DFT results

Task: estimate the rev-vdW-DF2 result for hydrogen transfer from cyclo[CH(SiH3)CHCHCHCH]* to the Sc/Si-terminated ScSi(010) surface (forming cyclo[CH(SiH2)CHCHCHCH]* + H*, axes c < a < b) (remark: this method missed its lab check; the program warned about an electronic state).
Answer: activation barrier relative to the adsorbed reactant 0.31 eV and transition-state energy referenced to the vapor-phase reactant -1.86 eV

Q: What does r2SCAN meta-GGA give for cubic MgCu4In in F-43m, no. 216 (remark: not checked against measurements)?
A: The AFS (sum of spin-up and spin-down) is 35.5 Å⁻², the average Fermi velocity is 8.32 ×10⁵ m/s and the N(EF) is 0.435 states/(eV atom).

Task: estimate the B3LYP-D4/C-PCM result for the first intermediate in the aqueous cleavage of the Si-O bond of Si(OH)2F-OSiH3 (a cluster model of SiO2) by acid hydrolysis with H3O⁺ (6 further explicit waters, etchant at 1 mol/L, associative path; at this point: adduct).
Answer: Si(central)–O(leaving) bond length 1.649 Å

Q: What does r²SCAN+rVV10 give for HfCp(NMe2)3 adsorbed on bare Cu2O(111) (coverage 0.81 per nm², intact) (remark: partly dissociated, with a bond stretched by over 18%; distant slab atoms move, so it may depend on the cell's size; the surface is metastable, as it has a lower form)?
A: The Bader charge on the adsorbate (net, positive for electron loss) is 0.21 e and the vacuum level shift ΔE_vac due to adsorption is -1.20 eV.

Task: estimate the rev-vdW-DF2 result for SiHCl3 on an otherwise clean Ru(0001) surface (non-dissociative adsorption, θ = 0.99 nm⁻²) (remark: the same calculation in r2SCAN+rVV10 missed its lab check; at best metastable, as a reacted form is lower in r2SCAN+rVV10).
Answer: binding energy to the surface (negative if bound) -0.57 eV

Q: What does r²SCAN on r²SCAN+rVV10 geometries give for a C atom (in C3H10NOSi; bonded to 3 H and N; one of 2 alike) of the adsorbed product of the step O-SiMe2(NMe2)* + H2O → O-SiMe(NMe2)(OH)* + CH4 (earlier: SiMe2(NMe2)2 binds at O-H and loses NMe2 as HNMe2) on (101)-oriented α-cristobalite SiO2 with a single-silanol surface concentration of 4.9 × 10¹⁴ cm⁻² (0.61 nm⁻² coverage) (remark: the product may have lower forms)?
A: The Bader atomic charge q(C) in the electronic ground state is 0.33 e, the atoms-in-molecules (AIM) charge on C with the core vacancy present and its charge counted is -0.75 e, the ΔN_Bader of the adsorbate (core-hole state minus ground state, overestimates charge transfer) is 0.07 and the range of initial-state C 1s core-level shifts among like atoms (max − min) is 0.22 eV.

Q: What does HSE06 hybrid DFT give for a peroxo species hosting self-trapped holes (charge state +2) in reduced-density a-InGaZnO4 (4.75 g/cm³) (remark: a learned potential made the glass; not checked against measurements, and a related check on crystals missed)?
A: The standard deviation of the (+2/0) charge transition level across sites at the top of the valence band is 0.10 eV and the standard deviation over sites at the valence band maximum of the transition level ε(+2/0) relative to the VBM is 0.19 eV.

Task: estimate the r²SCAN+rVV10 result for the P21/c monoclinic phase of ZrO2 with Zn dopants at 3.12% of cation sites and charge-neutralizing O vacancies at 1.56% of sites (on a (001) polar-phase template at -2% epitaxial strain, in its own energetically favored orientation, one Zr31ZnO63 quasirandom configuration).
Answer: ECN(Zn) 5.5, d_mean(Zn), bond length 2.102 Å, ECN(Zr) 6.6, d_mean(Zr), bond length 2.120 Å, ECN(O) 3.4 and d_mean(O), bond length 2.119 Å

Q: What does optB88-vdW on rev-vdW-DF2 geometries give for an ordered monolayer of the carboxylic acid C13H10O2 (R-COOH → RCOO* + ½ H2, R = biphenyl-4-yl) on clean TiN(100) surface (remark: this kind of calculation missed its lab check)?
A: The optimal packing density among 3.2, 3.74 and 4.48 (lowest energy per molecule) is 4.48 molecules/nm².

Q: What does r²SCAN + T-matrix and Boltzmann transport give for B on N's site in wurtzite AlN in P63mc (charge +4, B relaxed off the site, like an interstitial beside a vacancy, no free-carrier scattering, 1e20 defects/cm³, averaged over directions) (remark: this method missed its lab check on dopants that give free carriers; the defect's scattering is probably a little low)?
A: The lattice thermal conductivity at 300 K with defect scattering from force-constant changes only is 110 W/mK.

Q: What does DFT (PBEsol) give for wz-AlN:Mg,Si with 16.7% Mg and 16.7% Si as percentages of all cation sites ((0001) film, -2% epitaxial strain, one Al32Mg8Si8N48 SQS supercell) (remark: not checked against measurements)?
A: The cell length a is 3.063 Å and the c-axis lattice parameter is 5.056 Å.

Q: What does RPBE-D3//r²SCAN+rVV10 give for butanal adsorbed on β-Si3N4(0001) with 6.0 NH2 and 6.0 NH per nm² (coverage 0.67 per nm², reacted: C4H10NO (with NH2 from the surface, on Si)) (remark: not checked against measurements; other products may be lower)?
A: The energy of reactive adsorption from the gas phase, negative for exothermic adsorption is -0.84 eV.

Q: What does r2SCAN meta-GGA give for an O atom (bonded to 1 In, 1 Ga and 2 Zn; 2.48 Å from the defect) at interstitial H (charge +1; as a hydroxyl; nearest metals Ga at 2.4 Å, Zn at 2.4 Å, Ga at 2.6 Å, In at 2.9 Å and Ga at 3.1 Å) in non-crystalline In–Ga–Zn oxide with [In]:[Ga]:[Zn] = 1:3:6 (remark: not checked against measurements; a learned potential made the glass; without the cell's charged background, about 0.2 eV higher per unit of positive charge; with the core hole its sign may differ)?
A: The initial-state chemical shift of the O 1s binding energy from its mean in the defect-free film is 0.40 eV and the defect-induced initial-state shift in the O 1s binding energy of the same atom is 0.03 eV.

Q: What does r²SCAN-D4//ωB97X-D3(BJ) give for the gas-phase dissociation GaMe2(StBu) → GaMe(StBu) + CH3 (remark: not checked against measurements)?
A: The bond dissociation energy (BDE) at 0 K is 2.87 eV.

Task: estimate the r²SCAN+rVV10 result for wurtzite-structure GaN with 16.7% of its cation sites occupied by B ((0001) film, -2% epitaxial strain, one Ga40B8N48 SQS supercell).
Answer: ECN(Ga) 4.0, d_mean(Ga), bond length 1.915 Å, ECN(B) 3.8, d_mean(B), bond length 1.605 Å, ECN(N) 3.3 and d_mean(N), bond length 1.808 Å

Task: estimate the r2SCAN meta-GGA result for the undissociated screw dislocation in cubic BAs in F-43m, no. 216 (Burgers vector 1/2⟨110⟩, line along ⟨110⟩, core structure: glide set, reconstructed with a double period, dipole array with cores 17 Å apart) (remark: not checked against measurements).
Answer: lower end of the bond-angle range in the core region 88 degrees, upper limit of the bond-angle range at the core 129 degrees, lower bound of the signed atomic volume change (Voronoi, vs. bulk) at the core -5.3 % and max[(V_Voronoi − V_bulk)/V_bulk] over core atoms 17.3 %

Q: What does HSE06 hybrid DFT give for wurtzite Al0.75Sc0.25N with Mg on 4.17% of the cation sites and Hf on 4.17% of the cation sites (stress-free, one quasi-random Al32Sc12Hf2Mg2N48 cell) (remark: this method missed its lab check)?
A: The theoretical band gap (counting any defect levels) is 4.4 eV.

Task: estimate the rev-vdW-DF2 result for the CH2CHI/Pt(111) adsorption system (remark: this method missed its lab check on binding energies).
Answer: Gibbs adsorption energy within the harmonic approximation at 200 °C and 10 Pa -0.83 eV, Gibbs adsorption energy within the harmonic approximation at 300 °C and 10 Pa -0.55 eV and Gibbs adsorption energy within the harmonic approximation at 400 °C and 10 Pa -0.27 eV

Task: estimate the rev-vdW-DF2 result for the Sn_Ir defect 0.3 Å beneath the Al/Ir-terminated (110) surface of IrAl.
Answer: vertical offset of Sn above the highest atoms of the clean substrate 0.53 Å, deviation of the tin atom from the regular lattice position 0.78 Å, distance between Sn and the closest Ir atom 2.68 Å, distance between Sn and the closest Al atom 2.97 Å, net Bader charge of Sn 0.28 e and maximum atomic displacement d_max in the host 0.43 Å

Q: What does r²SCAN + harmonic transition-state theory give for a Si DB (SiO2≡Si•) near the SiO2/strained Si0.75Ge0.25(110) interface (Si0.75Ge0.25 lattice-matched to Si) (1.4 Å into the amorphous SiO2 from interface 1, total charge 0, reaction: Si• + NH3 → Si-NH2 + H) (remark: one path at one site in one model; the released atom ends up bonded, not free; an end point may not be fully relaxed; more than one step, with one saddle converged; only H's modes are counted; no tunnelling; not checked against measurements)?
A: The deuterium kinetic isotope effect (kH/kD) on the forward rate constant at 125 °C is 1.5 and the deuterium kinetic isotope effect (kH/kD) on the forward rate constant at 400 °C is 1.4.

Task: estimate the r²SCAN+rVV10 result for SiH2(NHtBu)2 adsorbed on amorphous Al2O3 with 7.2 OH per nm² (non-dissociative adsorption, θ = 0.45 nm⁻²) (remark: not checked against measurements; one small patch, and a learned potential made the glass; the surface is metastable, as it has a lower form).
Answer: binding energy to the surface (negative if bound) -1.26 eV

Task: estimate the PBE0-D3(BJ) result for gaseous TiBr.
Answer: permanent dipole moment 4.26 D, E_HOMO -5.22 eV, theoretical HOMO-LUMO energy gap 3.12 eV, ZPE 1.8 kJ mol⁻¹, standard absolute molar entropy, 298 K 262 J/(mol K) and harmonic wavenumber of the strongest infrared band 307 1/cm

Task: estimate the r²SCAN+rVV10 result for Ti-doped polar orthorhombic Hf0.5Zr0.5O2 (Pca2₁) with Ti on 6.25% of cation sites ((001) film, -2% epitaxial strain, one Hf15Zr15Ti2O64 SQS supercell) (remark: not checked against measurements).
Answer: mean static k value at fixed strain 22.9, out-of-plane static relative permittivity of the film, strain-clamped 24.5, average ion-clamped dielectric constant ε∞ 5.04, κ along the long axis a (static, fixed strain) 20.2, εb at fixed strain (static) 24.1 and εcc(0) at fixed strain, c being the polar axis 24.5

Task: estimate the HSE06 hybrid DFT result for substitutional oxygen in diamond cubic Si (defect charge -1, 1 unpaired spin, O shifted off its lattice site, akin to an interstitial-vacancy complex) (remark: from a small supercell, whose images affect the defect strongly).
Answer: minimum principal value of the onsite force-constant tensor Φii of the oxygen atom 2.3 eV/Å², on-site force constant of O along the intermediate principal axis 5.1 eV/Å² and O self-force constant along the stiffest principal axis 38.9 eV/Å²

Task: estimate the ωB97M(2)//PBE0-D3(BJ) result for the gas-phase reaction MgCpI → MgCp + I (remark: not checked against measurements).
Answer: bond dissociation enthalpy, ΔH_298 335.8 kJ mol⁻¹

Task: estimate the HSE06 (partly with r²SCAN force constants) + T-matrix and Boltzmann transport result for substitutional fluorine in cubic C in Fd-3m, no. 227 (1 × 10²⁰ cm⁻³ neutral defects, each with 1 unpaired spin) (remark: the same calculation in r2SCAN missed its lab check; leaves out scattering by the defect's spin or reorientation; from a small supercell, whose images affect the defect strongly).
Answer: average phonon-defect scattering rate at 4 THz due to force-constant changes only 0.49 ns⁻¹, average phonon-defect scattering rate at 6 THz due to force-constant changes only 2.9 ns⁻¹, average phonon-defect scattering rate at 8 THz due to force-constant changes only 13 ns⁻¹, average phonon-defect scattering rate at 12 THz due to force-constant changes only 250 ns⁻¹, average phonon-defect scattering rate at 16 THz due to force-constant changes only 140 ns⁻¹ and average phonon-defect scattering rate at 24 THz due to force-constant changes only 130 ns⁻¹

Task: estimate the rev-vdW-DF2 result for SiH3* → SiH2* + H* on Mo(111).
Answer: transition-state Si–H bond length for the bond being broken 1.83 Å, ν‡ (magnitude of the imaginary frequency, fixed slab) 596 1/cm, net adsorbate charge at the transition state from Bader analysis -0.77 e and ZPVE correction to the forward barrier height -0.06 eV

Task: estimate the r²SCAN on r²SCAN+rVV10 geometries result for reacted SiH2(NMe2)2 (split into C4H12N2Si (on Al and Ru) and 2 × H (on Ru)) on clean RuAl(110) (1.00 nm⁻² coverage) (remark: other products may be lower).
Answer: work function of the adsorbate-covered surface 3.82 eV

Q: What does r²SCAN-D4//ωB97X-D3(BJ) give for the gas-phase dissociative ionization e⁻ + Mo(CO)4(NMe3) → Mo(CO)3(NMe3) + CO⁺ + 2 e⁻ (remark: not checked against measurements)?
A: The thermodynamic threshold energy at 0 K is 15.52 eV.

Task: estimate the ωB97M-V//ωB97X-D3(BJ) result for the gas-phase dissociative ionization e⁻ + NiCl2(NMe3) → NiCl(NMe3) + Cl⁺ + 2 e⁻ (remark: not checked against measurements; an electronic state is unsure).
Answer: thermodynamic threshold energy at 0 K 16.35 eV

Task: estimate the ωB97X-D3(BJ) result for gaseous GeMe(OH) (name: hydroxo(methyl)germanium).
Answer: vibrational zero-point energy 1.346 eV, lowest normal-mode frequency (harmonic) 43 1/cm and largest harmonic wavenumber 3886 1/cm

Task: estimate the r2SCAN meta-GGA result for hafnium-site zirconium paired with a vacancy on the oxygen sublattice in m-HfO2 (O sublattice position coordinated by 4 Hf atoms, mean separation 2.20 Å, total spin magnetization 0 μB (charge state 0), 1 μB (charge state -1)) (remark: the host also self-traps holes; such values missed their lab check).
Answer: luminescence band width at 0 K for capture of a hole by the defect with charge -1 0.47 eV